Simulation summary

WAl5 (P6322), Sb substituting for Al (site 1 of 3), 1 in 30 by DFT-r2SCAN -> substitution energy 2.14 eV
Pd2B (Pnnm, no. 58), Ge_Pd, on 1 of 16 sublattice sites by GAM (remark: doubtful: it includes the strain energy of another functional's geometry) -> substitution energy 1.87 eV
GeP, Si_P in a sheet, on 1 of 24 sublattice sites by r2SCAN+SOC (remark: doubtful: it includes the strain energy of another functional's geometry) -> substitution energy 1.59 eV
Nb2Fe3Co (R-3m, no. 166), Ru_Fe, on 1 of 12 sublattice sites by DFT-HSE06 (remark: doubtful) -> substitution energy -0.70 eV
L12 FePd3 (Pm-3m, no. 221), Cd_Fe, on 1 of 8 sublattice sites by DFT (LDA) (remark: doubtful: it includes the strain energy of another functional's geometry) -> substitution energy -0.99 eV
Ca2Ag6Zn (P-3m1, no. 164), Cu_Ag, on 1 of 18 sublattice sites by DFT-r2SCAN -> substitution energy 0.32 eV
cubic perovskite SrSiO3, Ca_Sr, on 1 of 8 sublattice sites by r2SCAN+D3(BJ)-ATM -> substitution energy -0.36 eV
Hf4Nb2Al3C3 (C2/c, no. 15), In_Al (site 2 of 2), on 1 of 6 sublattice sites by DFT (LDA) (remark: doubtful: it includes the strain energy of another functional's geometry) -> substitution energy 0.04 eV
Pt4S4Se3Te (P3m1, no. 156), Cr_Pt (next to 6 Se), on 1 of 12 sublattice sites by DFT (LDA) (remark: doubtful: it includes the strain energy of another functional's geometry) -> substitution energy -0.23 eV
MnPd9Au2 (P4/mmm), Cd substituting for Au, 1 in 8 by DFT-r2SCAN -> substitution energy -0.97 eV
ST12 Ge, Pb_Ge (site 1 of 2), on 1 of 48 sublattice sites by r2SCAN+rVV10+SOC (remark: doubtful: it includes the strain energy of another functional's geometry) -> substitution energy 0.90 eV
greenockite (CdS), Zr_Cd, on 1 of 18 sublattice sites by DFT (LDA) (remark: doubtful: it includes the strain energy of another functional's geometry) -> substitution energy 0.16 eV
alpha-Si3N4, Re_Si (site 1 of 2), on 1 of 12 sublattice sites by DFT-HSE06 (remark: doubtful) -> substitution energy 5.63 eV
Ba2Nb5O9 (P4/mmm, no. 123), Cs_Ba, on 1 of 4 sublattice sites by mBEEF (remark: doubtful: it includes the strain energy of another functional's geometry) -> substitution energy 2.67 eV
Sc4GeAsTe2 (P2/m, no. 10), Sn_As, on 1 of 4 sublattice sites by DFT-HSE06 -> substitution energy 2.14 eV
CrPt6In (P4/mmm), Cu substituting for Cr, 1 in 4 by MACE-MPA-0 (machine-learned potential) -> substitution energy 0.52 eV